Calculated properties

r2SCAN run on Nb6Ti7 (space group R-3m), on the lattice of Nb6Mn7 finished: calculated bandgap energy = 0.00 eV
r2SCAN run on MoPd2 (space group No. 71) finished: atomic volume = 14.8 A^3/atom
vdW-DF run on Zr2S3Se (space group No. 42), at p = 16 GPa finished: electronic density of states near the Fermi level (within about 0.2 eV) = 0.419 states/eV per atom
PET-OMat-S (machine-learned potential) run on VCo6Ge6 (space group No. 191) finished: atomic volume = 12.9 A^3/atom